Calculated properties

Within harmonic transition-state theory on rev-vdW-DF2, the reaction Ru(CO)4* → Ru(CO)3* + CO* on Ru(0001) precovered with 3.9 H per nm² (1.02 nm² cell) (remark: this method missed its lab check on clean surfaces' barriers; the search may have missed a lower arrangement of the layer; an earlier saddle may be higher; may be too fast, as any rise to the separated fragments isn't counted) is found to have a log10(s_r) at 300 °C, with s_r the reactive sticking coefficient without blocking by the layer of 0.0.

The reaction MoCp2H2 → C10H11Mo* + H* (by C-H scission; MoCp2H2 = bis(cyclopentadienyl)dihydridomolybdenum) at a full inhibitor layer of butanethiol (bound by BuSH → C4H9* + S* + ½ H2; 2.7 per nm²) on bare W(110) slab (1.48 nm² supercell, gas pressure 10 Pa) was studied in transition-state theory on optB88-vdW//r²SCAN+rVV10 (remark: not checked against measurements; from a constrained structure, not a true saddle; the inhibitors move aside, over an unknown barrier; the top may be a constrained point on the way into the layer; with estimated vibrations), where its decadic logarithm of the rate coefficient in s⁻¹ for reaction out of the adsorbed state at 250 °C equals 2.7.

adsorbed HF on a bare β-Si3N4 (0001) surface (coverage 0.67 per nm², reacted: split into F (on Si) and H (on N), 1 F-H bond opened) was studied in rev-vdW-DF2//r²SCAN+rVV10 (remark: not checked against measurements; the surface is metastable, as it has a lower form), where its reactive adsorption energy from the gas (negative if exothermic) equals -3.90 eV.

Na on Hf's site in HfZrO4 in P21 (an ordered alloy, in the growth that favours it most, with chemical potentials relative to the elements of -2.29 eV for Na and -9.21 eV for Hf) was studied in r²SCAN with HSE06 band edges (remark: not checked against measurements), where its formation energy at the VBM for charge state +2 equals 3.11 eV, its formation energy at the VBM for charge state 0 equals 4.91 eV, its formation energy at the VBM for charge state -1 equals 5.91 eV, its formation energy at the VBM for charge state -2 equals 7.43 eV, its formation energy at the VBM for charge state -3 equals 8.70 eV and its defect formation enthalpy with the Fermi energy at midgap equals 0.14 eV.

An O atom (bonded to 1 In and 2 Ga; 3.65 Å from the defect) at interstitial H (charge -1; as a hydroxyl; nearest metals Zn at 2.3 Å, Zn at 2.5 Å, In at 2.5 Å, In at 2.8 Å and Ga at 3.0 Å) in amorphous mixed oxide of indium, gallium and zinc in the atomic proportions 3:1:1 was studied in DFT (r2SCAN) (remark: not checked against measurements; a learned potential made the glass; metals trap two of the electrons, and in HSE06 such forms are almost never as stable as charge +1; includes a lasting rearrangement of the glass; without the cell's charged background, about 0.2 eV higher per unit of positive charge; with the core hole its sign may differ), where its initial-state O 1s binding energy relative to the average for oxygen in the defect-free film equals -0.07 eV and its initial-state ΔBE(O 1s) vs. the same atom without the defect equals 0.19 eV.

Within ωB97M-V/SMD//B3LYP-D4 with no outer waters, the [Cd(C3H4N2)(H2O)5]2+ cation in aqueous media (octahedral, singlet, ligand bound by 1 ring N, protonated at ring N; ligand, in any protonation state: imidazole) is found to have a Cd-N(ring) bond order (Wiberg) of 0.20, a smallest Wiberg bond order among the Cd–OH2 bonds of 0.09 and a max. WBI(Cd–OH2) of 0.11.

wurtzite ZnO with Cd on 25% of the cation sites ((0001) film at +1% biaxial strain, one quasi-random Zn36Cd12O48 cell, single domain) was studied in DFT-PBEsol (remark: not checked against measurements; the gap is narrow, which makes responses unsure), where its piezoelectric stress constant e33 equals 1.50 C m⁻², its piezoelectric stress constant e31 equals -0.57 C m⁻², its piezoelectric stress constant e15 equals -0.47 C m⁻² and its e31,eff of a substrate-clamped thin film equals -1.49 C m⁻².

The reaction MoF6 → MoF4* + F* + F* (in which further bonds part too) on clean (100)-oriented TiC surface (cell footprint 1.21 nm²) was studied in optB88-vdW//r²SCAN+rVV10 (remark: r2SCAN+rVV10 missed its lab check on barriers; a lower path may exist; other bonds change too; the saddle covers only part of the step; the saddle may be that of another motion), where its ΔE_TS (vs. separated reactants) equals -3.26 eV and its largest step barrier relative to a minimum on the path equals 0.01 eV.

Within r²SCAN+rVV10, a C atom (in a molecule with no bond to the surface; bonded to H, 2 C and Ru; C-C 1.42 Å, C-Ru 2.22 Å; one of 6 alike) of intact adsorbed (benzene)(1,3-cyclohexadiene)ruthenium on amorphous SiO2 with 4.1 OH groups/nm² (adsorption density 0.69 nm⁻²) (remark: one small patch, and a learned potential made the glass; the surface is metastable, as it has a lower form) is found to have a bond distance R(C–H) of 1.08 angstrom and a height relative to the topmost heavy atom of the surface before adsorption of -0.8 angstrom.

Ag-substituted Al3Ti(110) (Al-terminated, one Al → Ag, site depth 5.4 Å) was studied in r²SCAN+rVV10 on rescaled rev-vdW-DF2 geometries (remark: the same calculation in rev-vdW-DF2 missed its lab check on pure metals), where its formation energy of substitutional Ag on the Al site (referenced to the elemental solids) equals 1.16 eV.

A Ni substitutional on Sn in rutile SnO2 in P4_2/mnm was studied in DD-RSH-CAM (remark: this method missed its lab check on levels), where its FWHM at 300 K of the luminescence from hole capture by a centre of charge -2 equals 0.63 eV.

Within ωB97M-V//ωB97X-D3(BJ), gaseous RuOI (name: iodooxoruthenium) (remark: not checked against measurements; a ground state's spin is unsure; spin-contaminated) is found to have a first adiabatic ionization energy of 8.93 eV.